* ordered InGa0.5Al0.5Se3 in R3, +1% uniaxial deformation along [0001]: r2SCAN cell volume per atom 23.5 Å³/atom
* WGeSiO$_{6}$ in P2, under uniaxial strain of -1.5% in the [001] direction: PBE d$_{max}$ from Si to its first coordination shell 1.643 angstrom, average transverse strain 0.485 %
* HfMoO$_{4}$ in Cmmm, at 8 GPa: r2SCAN electronic density of states near the Fermi level (within about 0.2 eV) 0.228 states/eV per atom, spin polarization near E$_{F}$ 100 %, maximum local spin moment 1.102 Bohr magnetons
* L12 Au$_{3}$Fe: PBE (remark: not the ground state) lowest ω$_{opt}$(Γ) (< 0 if imaginary) 68.00 cm-1
* HfMgAg$_{2}$Se$_{4}$ in P$\bar{3}$m1: PBEsol formation enthalpy -0.59 eV per atom
* GaCd$_{3}$N in Pm$\bar{3}$m: PET-OMAD-S (machine-learned potential) K$_{0}$ 73 GPa
* SnSi6C7 in R3m, -1.5% uniaxial strain along [11-20]: PET-MAD-S 1.6 (machine-learned potential) strain energy per atom 3.156 meV per atom, stress along the uniaxial loading direction (positive for tension) -6.045 GPa
* NbCo$_{3}$Li$_{2}$O$_{8}$ in R$\bar{3}$m: LDA effective mass of electrons 1.22 m0
* NiPdPtCo in Pm, (001) plane strained biaxially by +1%, remaining dimensions unchanged: PBE calculated bandgap 0.00 eV
* CrTiHf$_{2}$N$_{4}$ in P2/m, (100) plane strained biaxially by +3%, remaining dimensions unchanged: PBE (remark: doubtful) strain energy per atom 32.98 meV per atom
* Ni$_{3}$Pt$_{3}$Fe$_{2}$ in Cmmm, +3% axial strain along [010] at fixed cross-section: PBE average nearest-neighbor distance 2.609 angstrom, shortest center-to-vertex distance in the Pt coordination polyhedron 2.631 angstrom, d$_{max}$ from Pt to its first coordination shell 2.728 angstrom
* NbTa$_{3}$N$_{4}$O$_{4}$ in Cm: PET-OMat-S (machine-learned potential) K$_{0}$ 221 GPa